First-principles data

| crystal | system | functional | remark | log10 θ_eq of the intact molecule at 250 °C, neglecting reactions |
|---|---|---|---|---|
| a-SiO₂ with a surface OH coverage of 4.1 per nm² | bis(cyclopentadienyl)ruthenium adsorbed on a full inhibitor layer of (dimethylamino)trimethylsilane (bound by SiMe3(NMe2) + H* → SiC3H9* + C2H7N; 2.8 per nm²), 1.45 nm² cell, gas at 10 Pa | transition-state theory on rev-vdW-DF2//r²SCAN+rVV10 | not checked against measurements; one patch of a glass that a learned potential made; the slab has a lower form; with estimated vibrations | -8.9 |
| clean W(110) surface | methoxo(methyl)bis(methylcyclopentadienyl)hafnium adsorbed on a full inhibitor layer of (dimethylamino)trimethylsilane (bound by SiMe3(NMe2) → SiC5H14N* + ½ H2; 2.0 per nm²), less one molecule per cell,, 1.48 nm² cell, gas at 10 Pa | transition-state theory on rev-vdW-DF2//r²SCAN+rVV10 | not checked against measurements; with estimated vibrations | -1.1 |
| amorphous Si₃N₄ film surface with NH₂ and NH site densities of 4.3 and 4.3 nm⁻², respectively | (benzene)(1,3-cyclohexadiene)ruthenium adsorbed, 1.16 nm² cell, gas at 10 Pa | transition-state theory on HSE06-D3(BJ)//r²SCAN+rVV10 | not checked against measurements; one patch of a glass that a learned potential made; the slab has a lower form | -5.0 |